Calculated properties

With r2SCAN, we obtain for monoclinic FeNi (100) (C2/m) (outermost layer FeNi, subsurface FeNi) a Δz of surface Fe (positive away from the slab center) of 0.02 Å and a Δz of surface Ni (positive away from the slab center) of -0.07 Å.
Calculations on orthorhombic YNiGa2 (010) (Cmcm) (outermost layer Y, subsurface 2 Ga) with r2SCAN yield a direction-averaged surface stress (tensile positive) of 0.5 N/m.
Calculations on the (114) surface of BaSr15 (P4/mmm) (ending in BaSr15 over BaSr15) with r2SCAN yield an E_vac − EF of 2.69 eV.
Calculations on orthorhombic Y3AlC3 (001) (Pmma) (outermost layer Al, subsurface Al) with r2SCAN+rVV10 yield an E_vac − EF of 4.39 eV.
With r2SCAN, we obtain for tetragonal Ta3Co5B2 (001) (P4/mbm) (outermost layer 5 Co, subsurface Ta3B2) an E_vac − EF of 4.54 eV.
Calculations on antisite rubidium on the praseodymium sublattice in triclinic Rb3Pr3P4S16 (P-1) (Wyckoff 2i, at 0.26 0.72 0.26 in direct coordinates) with HSE06 (remark: 4f levels left out) yield a (0/-) CTL above the VBM of 0.70 eV, a (0/-) CTL below the CBM of 2.57 eV, a (-/2-) CTL above the VBM of 0.81 eV and a (-/2-) CTL below the CBM of 2.46 eV.
Calculations on a silver dopant on a cadmium site in rhombohedral CdPdF6 (R-3) with r2SCAN with HSE06 band edges yield a PL FWHM (300 K, hole capture, initial charge -1) of 0.36 eV.
With r2SCAN+rVV10, we obtain for orthorhombic SrS3 (011) (Aea2) (outermost layer Sr, subsurface 2 S, from the bulk band edges) an E_vac − E_VBM of 4.22 eV.